1. atomic oxygen occupying a subsurface interstice of the stepped Ru(10-15) facet, least strongly bound atom of the O adlayer (14.8 nm⁻², 15 per cell), lowest-energy site at a depth of 2.15 to 4.3 Å, other adatoms remaining on the surface: rev-vdW-DF2 (remark: this method missed its lab check on pure metals) energy relative to the O adatom 2.65 eV
2. interstitial O in the subsurface of Al-terminated NiAl(100), least strongly bound atom of the O adlayer (10.6 nm⁻², 7 per cell), lowest-energy site at a depth of 2.15 to 4.3 Å, other adatoms remaining on the surface: rev-vdW-DF2 (remark: this method missed its lab check on pure metals; the layer reconstructs the surface, and other reconstructions may be lower; a whole plane shifted sideways, so it may depend on the slab's size; metastable, as a structure with another adatom moved lies lower; reference state: metastable, as a structure with a displaced host atom lies lower) energy relative to the O adatom 2.93 eV
3. C54-TiSi2(131), Si/Ti termination, with O in a subsurface interstitial site, axes a < b < c, the most weakly bound atom of an adsorbed layer of 9.5 O atoms/nm² (7 per cell), with the others left on the surface, most stable site 2.15 to 4.3 Å deep: BEEF-vdW on rescaled rev-vdW-DF2 geometries (remark: the same calculation in rev-vdW-DF2 missed its lab check on pure metals) energy relative to the O adatom 2.31 eV